crystal & space group & case & method & ¹¹⁵In nuclear quadrupole coupling constant [MHz] & Voronoi atomic spin population ρ [electrons] \\
\hline
InGaZnO4 & P2/m & Sn on In's site next to a vacancy of In, Ga and Zn ordered in rows, charge -1, spin 1/2, on the In site with 6 O at a mean 2.19 Å and the In site with 6 O at a mean 2.19 Å, about C1 symmetry, nucleus: In with 6 O at 2.09 to 2.26 Å, 2.23 Å from the atom with the most spin & PBEsol on HSE06 geometries & 142 & -0.004 \\